crystal & case & theory & remark & stable charge q for E$_V$ ≤ E$_F$ ≤ E$_C$ of Ge [e] \\
\hline
Ge dangling bond (Ge_3≡Ge•) with added F near the Al$_2$O$_3$/Ge(001) interface & in the germanium layer, 0.5 Å away from interface 2 with Al$_2$O$_3$, bottom (001) face & HSE06 & one site in one model; shallow levels aren't counted; a lower structure may be missing; the defect moves or rebonds away from this site & 0.00 \\
threefold-coordinated Ge atom with one dangling bond and three Ge neighbours, near the interface between GeO$_2$ and Ge(001) (model no. 2) & Ge side of interface 2, d = 0.0 Å & TASK & one site in one model; shallow levels aren't counted & -1 \\